First-principles data

compound; functional; remark; activation energy relative to the separately adsorbed reactants [eV]
the reaction NH3* + O* → NH2* + OH* on Ru(10-11); rev-vdW-DF2; this method missed its lab check; 0.96